Simulation summary

## TaSiP in P4/nmm
HSEsol results
calculated band gap: 0.0 eV

## AuNiRhTa in I-4m2
HSE06 results
calculated band gap: 0.0 eV